Calculated properties

1. GaTi in P-1, No. 2, neutral hydrogen interstitial defect (H<sub>i</sub>), titanium-rich, 32 atoms/cell: MACE-MPA-0 (machine-learned potential) defect formation enthalpy ΔH<sub>f</sub> -0.50 eV